Within PBE+D3(BJ), ZrSnS2Se2 (P2/m) (+1.5% biaxial strain in the (100) plane) is found to have an E<sub>strain</sub> of 3.236 meV atom⁻¹ and an average in-plane stress (σ<sub>xx</sub> + σ<sub>yy</sub>)/2 (tensile > 0) of 1.627 GPa.
Within MEAM (force field), CoPd (R-3m, No. 166) (-1% uniaxial strain along [0001]) is found to have an E<sub>strain</sub> of 1.299 meV atom⁻¹ and a uniaxial stress (tension positive) of -3.156 GPa.
La<sub>2</sub>NiIn<sub>5</sub>Ga<sub>5</sub> (I-4m2, No. 119) (-0.8% biaxial strain in the (001) plane) was studied in SevenNet-0 (machine-learned potential), where its E<sub>strain</sub> equals 0.571 meV atom⁻¹ and its average in-plane stress (σ<sub>xx</sub> + σ<sub>yy</sub>)/2 (tensile > 0) equals -0.487 GPa.
Within PET-OMat-S (machine-learned potential), perovskite barium stannate (+1.5% uniaxial strain along [110], other dimensions held) is found to have an E<sub>strain</sub> of 2.478 meV atom⁻¹ and a uniaxial stress (tension positive) of 3.564 GPa.
Within Stillinger-Weber (force field), hexagonal cadmium telluride (-3% biaxial strain in the (0001) plane, other dimensions held) is found to have an E<sub>strain</sub> of 13.73 meV atom⁻¹ and an average in-plane stress (σ<sub>xx</sub> + σ<sub>yy</sub>)/2 (tensile > 0) of -2.248 GPa.
Within PBE+D3(BJ), Sb<sub>4</sub>SeTe<sub>5</sub> (P1, No. 1) (+0.5% biaxial strain in the (010) plane) (remark: doubtful: it relaxed to a cell whose proportions differ from the given one's by over 8%) is found to have an E<sub>strain</sub> of 0.313 meV atom⁻¹ and an average in-plane stress (σ<sub>xx</sub> + σ<sub>yy</sub>)/2 (tensile > 0) of 0.320 GPa.
Within PBEsol, SnSi3C2Ge2 (Pmm2) (+2.4% biaxial strain in the (001) plane, other dimensions held) (remark: doubtful) is found to have an E<sub>strain</sub> of 12.99 meV atom⁻¹.
Within PBE, YbMg<sub>2</sub>Bi<sub>2</sub> (P-3m1, No. 164) (-2.4% biaxial strain in the (0001) plane) (remark: 4f levels left out) is found to have an E<sub>strain</sub> of 9.519 meV atom⁻¹ and an average in-plane stress (σ<sub>xx</sub> + σ<sub>yy</sub>)/2 (tensile > 0) of -2.180 GPa.
Ga<sub>2</sub>PAs (Cm, No. 8) (+1.5% uniaxial strain along [100]) was studied in WC, where its E<sub>strain</sub> equals 1.783 meV atom⁻¹ and its uniaxial stress (tension positive) equals 1.733 GPa.
RbKAs<sub>2</sub>F<sub>12</sub> (P-1, No. 2) (+1.6% biaxial strain in the (001) plane, other dimensions held) was studied in MACE-MPA-0 (machine-learned potential), where its E<sub>strain</sub> equals 0.730 meV atom⁻¹ and its average in-plane stress (σ<sub>xx</sub> + σ<sub>yy</sub>)/2 (tensile > 0) equals 0.437 GPa.
GeSi<sub>3</sub>O<sub>8</sub> (Cmmm, No. 65) (+1.5% biaxial strain in the (010) plane) was studied in PBE, where its E<sub>strain</sub> equals 8.583 meV atom⁻¹ and its average in-plane stress (σ<sub>xx</sub> + σ<sub>yy</sub>)/2 (tensile > 0) equals 10.50 GPa.
Within LDA, BaPbZr<sub>2</sub>O<sub>6</sub> (Pmm2, No. 25) (-3% biaxial strain in the (001) plane) is found to have an E<sub>strain</sub> of 22.60 meV atom⁻¹ and an average in-plane stress (σ<sub>xx</sub> + σ<sub>yy</sub>)/2 (tensile > 0) of -7.987 GPa.
Within PET-OMat-S (machine-learned potential), GeSiO<sub>4</sub> (P2<sub>1</sub>, No. 4) (-3.6% biaxial strain in the (100) plane, other dimensions held) is found to have an E<sub>strain</sub> of 6.373 meV atom⁻¹ and an average in-plane stress (σ<sub>xx</sub> + σ<sub>yy</sub>)/2 (tensile > 0) of -1.921 GPa.
Within PBE+D3(BJ), WSSe (P-3m1, No. 164) (+1.5% shear strain between [1-100] and [11-20]) is found to have an E<sub>strain</sub> of 1.188 meV atom⁻¹ and a τ<sub>shear</sub> of 1.366 GPa.
Ru (ruthenium) (+1.5% biaxial strain in the (10-10) plane) was studied in PET-OMAD-S (machine-learned potential), where its E<sub>strain</sub> equals 11.98 meV atom⁻¹ and its average in-plane stress (σ<sub>xx</sub> + σ<sub>yy</sub>)/2 (tensile > 0) equals 9.439 GPa.
Sc<sub>3</sub>AlN<sub>4</sub> (Cmmm, No. 65) (+2% uniaxial strain along [001], other dimensions held) was studied in LDA, where its E<sub>strain</sub> equals 5.689 meV atom⁻¹ and its uniaxial stress (tension positive) equals 8.998 GPa.
Within r²SCAN+rVV10, MgZnO2 (Pmn21) (-2.4% uniaxial strain along [001], other dimensions held) is found to have an E<sub>strain</sub> of 3.739 meV atom⁻¹ and a uniaxial stress (tension positive) of -4.209 GPa.
Within PBE, ZnSnO3 (C2/m) (+2.25% shear strain between [100] and [010]) is found to have an E<sub>strain</sub> of 1.278 meV atom⁻¹ and a τ<sub>shear</sub> of 1.415 GPa.
Within PBE, SiGe (Pmma) (-3% biaxial strain in the (100) plane) is found to have an E<sub>strain</sub> of 22.59 meV atom⁻¹ and an average in-plane stress (σ<sub>xx</sub> + σ<sub>yy</sub>)/2 (tensile > 0) of -5.542 GPa.
Within PET-MAD-S 1.6 (machine-learned potential), In<sub>5</sub>Te<sub>3</sub>S<sub>2</sub> (I4/mmm, No. 139) (-1.5% uniaxial strain along [100]) is found to have an E<sub>strain</sub> of 1.062 meV atom⁻¹ and a uniaxial stress (tension positive) of -0.839 GPa.
TiNb<sub>3</sub>CN<sub>3</sub> (P4/mmm, No. 123) (+1% biaxial strain in the (001) plane) was studied in PBEsol (remark: doubtful), where its E<sub>strain</sub> equals 3.767 meV atom⁻¹.
Mo<sub>2</sub>CoNiP<sub>2</sub> (P-62m, No. 189) (+3% shear strain between [0001] and [1-100]) was studied in SevenNet-0 (machine-learned potential), where its E<sub>strain</sub> equals 0.605 meV atom⁻¹ and its τ<sub>shear</sub> equals 0.981 GPa.
Mg<sub>2</sub>Zn<sub>3</sub>O<sub>5</sub> (I-4m2, No. 119) (+0.75% uniaxial strain along [001]) was studied in rigid-ion Morse (force field), where its E<sub>strain</sub> equals 0.084 meV atom⁻¹ and its uniaxial stress (tension positive) equals 0.312 GPa.
Zn<sub>2</sub>SnGeO<sub>6</sub> (R3, No. 146) (-3% biaxial strain in the (10-10) plane) was studied in rigid-ion Morse (force field), where its E<sub>strain</sub> equals 23.97 meV atom⁻¹ and its average in-plane stress (σ<sub>xx</sub> + σ<sub>yy</sub>)/2 (tensile > 0) equals -12.89 GPa.
Pb2ZrNbO6 (P4mm) (+1.2% biaxial strain in the (001) plane) was studied in PBEsol, where its E<sub>strain</sub> equals 2.596 meV atom⁻¹ and its average in-plane stress (σ<sub>xx</sub> + σ<sub>yy</sub>)/2 (tensile > 0) equals 2.649 GPa.
Within MEAM (force field), NiFe (P4/mmm) (+2.25% shear strain between [001] and [110]) is found to have an E<sub>strain</sub> of 1.574 meV atom⁻¹ and a τ<sub>shear</sub> of 1.962 GPa.
MgCdZnO<sub>3</sub> (P3m1, No. 156) (-0.5% biaxial strain in the (0001) plane) was studied in r²SCAN, where its E<sub>strain</sub> equals 0.320 meV atom⁻¹ and its average in-plane stress (σ<sub>xx</sub> + σ<sub>yy</sub>)/2 (tensile > 0) equals -0.781 GPa.
Sr<sub>2</sub>TiSnO<sub>6</sub> (I4/m, No. 87) (+1% uniaxial strain along [001]) was studied in PBE, where its E<sub>strain</sub> equals 0.815 meV atom⁻¹ and its uniaxial stress (tension positive) equals 2.135 GPa.
Within PET-OMAD-S (machine-learned potential), WMo<sub>7</sub>N<sub>8</sub> (P3m1, No. 156) (-1.5% biaxial strain in the (0001) plane) is found to have an E<sub>strain</sub> of 7.721 meV atom⁻¹ and an average in-plane stress (σ<sub>xx</sub> + σ<sub>yy</sub>)/2 (tensile > 0) of -8.596 GPa.
Within MACE-MPA-0 (machine-learned potential), Sr<sub>2</sub>TiRuO<sub>6</sub> (I4/m, No. 87) (+1% biaxial strain in the (100) plane) is found to have an E<sub>strain</sub> of 1.962 meV atom⁻¹ and an average in-plane stress (σ<sub>xx</sub> + σ<sub>yy</sub>)/2 (tensile > 0) of 2.512 GPa.
ScCu<sub>2</sub>InO<sub>4</sub> (C2/m, No. 12) (-0.75% uniaxial strain along [001]) was studied in r²SCAN, where its E<sub>strain</sub> equals 0.393 meV atom⁻¹ and its uniaxial stress (tension positive) equals -1.076 GPa.
Within PBE, AgInBr<sub>2</sub> (P-3m1, No. 164) (+1.5% biaxial strain in the (0001) plane) is found to have an E<sub>strain</sub> of 0.963 meV atom⁻¹ and an average in-plane stress (σ<sub>xx</sub> + σ<sub>yy</sub>)/2 (tensile > 0) of 0.404 GPa.